First-principles data

When LiAg2NbS4 (space group P-42m) is calculated with HSE, the theoretical density is 3.261 g/cm3, the nearest-neighbor distance averaged over all atoms is 2.390 Å, the cell parameter a is 6.045 Å, the unit cell dimension c is 6.186 Å and the mean S–neighbor distance (4 nearest neighbors) is 2.483 Å.